Calculated properties

We ran r²SCAN+rVV10 on a surface Si atom (bonded to 3 Si, and to F of the adsorbate; level with the adsorbate-free surface's top heavy atom; one of 2 alike) beside reacted XeF2 (split into Xe (with no bond to the surface) and 2 × F (on Si)) on Si(110), with one H on each top Si atom (coverage 0.80 per nm²) (remark: other products may be lower) and found that its minimum Si–Si bond length is 2.34 angstrom, its Si-Si bond length (max) is 2.35 angstrom and its Si–F bond length to the adsorbate is 1.62 angstrom.